Formula  Space group  Case  Theory  Remark  Result
trigonal MgCdSe₂  P3m1  -  r2SCAN  -  volume per atom 28 Å³/atom
LiZnP  F-43m  +2.25% uniaxial strain along [110]  PBE  -  direction-averaged hole mass mh (harmonic mean) 0.221 m₀; total energy per atom referenced to zero strain 2.814 meV/atom; uniaxial stress (tension positive) 2.618 GPa
orthorhombic Cu₂InN  Cmcm  -  PET-MAD-S 1.6 (machine-learned potential)  -  volume per atom 17 Å³/atom
SnSi3Ge4  R3m  -3.6% biaxial strain in the (10-10) plane  GFN1-xTB (tight binding)  -  volume per atom 23 Å³/atom
Al2InGa3N3As3  P31m  -  MACE-MPA-0 (machine-learned potential)  -  volume per atom 17 Å³/atom
Ga2AlAs3  Imm2  -  PBEsol  -  min. optical phonon freq. at Γ (imag. as negative) 73.90 cm^-1
cubic Ru₃Rh  Pm3̄m  (110)-plane biaxial strain: +1%  PBEsol+SOC  -  theoretical bandgap energy 0.0 eV
SnSi3  P3  -  LDA  doubtful: the gap is so narrow that the bands may be inverted  electron band mass 0.28 m₀